Simulation summary

crystal & space group & case & lab value & theory & remark & result \\
\hline
CoPd3 & P4/mmm, tetragonal & biaxially strained by +1% in the (001) plane & unstrained CoPd3 (phase not stated): ordered moment = 1.92 μB (for Co, neutron diffraction) & LDA & - & electronic density of states near the Fermi level (within about 0.2 eV) 1.099 states/eV per atom; mean Fermi velocity ⟨vF⟩ 3.336 10⁵ m/s; spin polarisation of the electronic states near the Fermi level -45.23 %; largest on-site spin moment 1.934 Bohr magnetons; mean biaxial stress (tension positive) 2.229 GPa \\
Ti2SiGe & P2/m, monoclinic & - & - & optB88-vdW & - & electronic density of states near the Fermi level (within about 0.2 eV) 0.570 states/eV per atom; mean Fermi velocity ⟨vF⟩ 3.530 10⁵ m/s \\
BaNiAs & P-6m2, hexagonal & - & - & rSCAN & - & electronic density of states near the Fermi level (within about 0.2 eV) 0.890 states/eV per atom; mean Fermi velocity ⟨vF⟩ 3.136 10⁵ m/s \\
SrMnAs & P4/nmm, tetragonal & - & - & r2SCAN+D3(BJ) & not the ground state; doubtful: it relaxed to a cell whose proportions differ from the given one's by over 8% & electronic density of states near the Fermi level (within about 0.2 eV) 0.346 states/eV per atom; spin polarisation of the electronic states near the Fermi level -73.84 %; shear modulus (VRH average) 20.79 GPa; E_VRH 48.84 GPa; elastic tensor component C11 102.4 GPa; elastic tensor component C12 20.60 GPa \\